Simulation summary

crystal & space group & method & lattice constant a [Å] & lattice constant b [Å] & lattice constant c [Å] & density [g/cm³] & mean distance to the nearest neighbour [Å] & β of the conventional cell [°] \\
\hline
monoclinic FePt2Ni8 & C2/m, No. 12 & PBEsol & 12.84 & 3.585 & 5.672 & 12.11 & 2.449 & 106.0 \\